| Formula | Space group | Case | Theory | Ionisation energy [eV] |
|---|---|---|---|---|
| YO₂(0 1 0) surface | #12 | film thickness 7.4 Å | vdW-DF2 | 4.55 |